DFT results

AlCl + H → Al + HCl (all species adsorbed on Mo(321)) by harmonic transition-state theory on optB88-vdW//rev-vdW-DF2 (remark: the same calculation in rev-vdW-DF2 missed its lab check on barriers; no saddle, and the path may rise further) => log10 of the forward rate constant in s⁻¹ (200 °C, per site at unit coverages) -11.1, log10 of the forward rate constant in s⁻¹ (300 °C, per site at unit coverages) -6.6, log10 of the forward rate constant in s⁻¹ (400 °C, per site at unit coverages) -3.4
L21 CuAuZn2, r2SCAN structure by HSE (remark: the lattice has imaginary phonons at 295 K in one or more functionals) => product ρλ of resistivity and mean free path (constant mean free path) 8.05 ×10⁻¹⁶ Ω m²
Ni(C2H5)Cl* dissociation into NiCl* and C2H5* on the Al/Ni-terminated NiAl(110) surface by optB88-vdW//rev-vdW-DF2 (remark: this method puts whole depositions too far uphill) => reaction energy (each species adsorbed separately) 0.41 eV
(Mg, Ta)-codoped w-AlN with Mg on 33.3% and Ta on 16.7% of cation sites, stress-free, one quasi-random Al24Mg16Ta8N48 cell by r2SCAN+rVV10 => mean Born effective charge of Al (perpendicular to c) 2.67 e, mean Born effective charge of Al (along c) 2.80 e, mean Born effective charge of Ta (perpendicular to c) 3.84 e, mean Born effective charge of Ta (along c) 4.48 e, mean Born effective charge of Mg (perpendicular to c) 1.81 e, mean Born effective charge of Mg (along c) 2.05 e
wurtzite GaN [P63mc], P on N's site, neutral, 1e20 defects/cm³, averaged over directions by r2SCAN + T-matrix and Boltzmann transport (remark: this method missed its lab check) => lattice thermal conductivity at 300 K (free paths limited by boundaries to 20 nm) 17.8 W/(m K), lattice thermal conductivity at 300 K (free paths limited by boundaries to 100 nm) 43.1 W/(m K), lattice thermal conductivity at 300 K (free paths limited by boundaries to 1000 nm) 93.0 W/(m K)
ZnO, complex formed by O-site N and O-site N, charge -1, spin 1/2, about Cs symmetry, nucleus: Zn with 1 N at 1.93 Å and 3 O at 2.00 to 2.02 Å, 1.93 Å from the atom with the most spin by DD-PBE0 on HSE06 geometries => quadrupole coupling eQVzz/h of ⁶⁷Zn -19.4 MHz, net spin on the atom (in its Voronoi cell) 0.001 electrons
baddeleyite-type HfO2, complex formed by Hf-site La and H at an interstitial site, charge -1, spin 1/2, about C1 symmetry, nucleus: Hf with 7 O at 2.04 to 2.24 Å, 5.64 Å from the atom with the most spin by HSE (remark: this charge is never the stable one) => net spin on the atom (in its Voronoi cell) 0.008 electrons, net d spin on the atom (in its PAW sphere) 0.007 electrons
a free-standing (100) film of 6 cation layers cut from rutile (P42/mnm) TiO2, at -2% biaxial strain, bare by PBEsol on r2SCAN+rVV10 geometries (remark: not checked against measurements; these methods wrongly put other TiO2 phases below rutile) => energy relative to the bulk rutile (P42/mnm) phase without strain 247.2 meV per cation, energy of the equally strained crystal that it was cut from relative to the bulk rutile (P42/mnm) phase without strain 18.4 meV per cation
β-Si3N4 [P6_3/m], N-site S, on the N site with 3 Si neighbours at a mean 1.74 Å, net spin 1 μB at charge -2 and 0 μB at charge -3, in a metastable form at charge -2 by r²SCAN (remark: it has rearranged away from the named sites; one charge is never the lowest (negative U); a lower electronic state was found; such values missed their lab check) => relaxation energy (charge -2, from the geometry of charge -3) 1.12 eV, Huang Rhys factor (charge -2, from the geometry of charge -3) 33, effective phonon energy (charge -2, along the -2/-3 configuration coordinate) 29 meV, relaxation energy (charge -3, from the geometry of charge -2) 1.32 eV, Huang Rhys factor (charge -3, from the geometry of charge -2) 42, effective phonon energy (charge -3, along the -2/-3 configuration coordinate) 28 meV
isolated Lu⁰–Bi⁰ atom pair, lowest electronic state found, classical scattering by the repulsive part of the potential, Lu striking Bi at rest, by laboratory energy by scalar-relativistic r2SCAN (remark: not checked against measurements) => nuclear stopping cross section (at 184 eV) 548 eV Å², nuclear stopping cross section (at 551 eV) 1060 eV Å², nuclear stopping cross section (at 1837 eV) 2070 eV Å², nuclear stopping cross section (at 5512 eV) 3620 eV Å²
reaction MoO2(OH)2⁺(g) → MoO(OH)2⁺(g) + O(g) by ωB97M-V//ωB97X-D3(BJ) (remark: not checked against measurements) => dissociation energy at 0 K 3.46 eV
gaseous CHF=CF, name: 1,2-difluorovinyl radical by ωB97M-V//ωB97X-D3(BJ) (remark: not checked against measurements) => vertical ionization energy 10.42 eV, vertical electron affinity 1.32 eV, anion vertical detachment energy 2.73 eV
amorphous multicomponent oxide with In, Ga and Zn cations in a mole ratio of 4:2:3, In atom (bonded to 5 O; to 6 O without the defect; 2.47 Å from the defect) at an O vacancy (charge +2; the missing O was bonded to 2 In, 1 Ga and 1 Zn; nearest metals Ga at 2.0 Å, In at 2.1 Å, In at 2.5 Å, Zn at 2.6 Å and Zn at 3.2 Å) by HSE06 on r2SCAN geometries (remark: such values missed their lab check, which had only other elements; a learned potential made the glass) => quadrupole coupling C_Q of ¹¹⁵In -141 MHz
amorphous InGaZnO4 of low density (4.75 g/cm³), Zn atom (bonded to 4 O; 3.88 Å from the defect) at interstitial H (charge +1; as a hydroxyl; nearest metals Ga at 2.4 Å, Ga at 2.6 Å, Zn at 2.7 Å, Zn at 2.9 Å and In at 3.2 Å) by HSE06 on r2SCAN geometries (remark: such values missed their lab check; a learned potential made the glass) => quadrupole coupling C_Q of ⁶⁷Zn 15.7 MHz
YRh2Si2 [I4/mmm] by GGA-PBEsol (remark: not checked against measurements) => squared Drude plasma energy (along a) 13.8 eV², squared Drude plasma energy (along c) 28.3 eV²
the aqueous equilibrium [AsO2(OH)2]⁻ + C3H4O4 ⇌ [As(C3H2O4)(OH)4]⁻, ligand, in any protonation state: malonate by ωB97M-V/C-PCM//B3LYP-D4 with no outer waters (remark: not checked against measurements, and ωB97M-V/SMD's mean absolute error on binding constants is 8.1 log units) => log10 of the equilibrium constant at 25 °C -0.9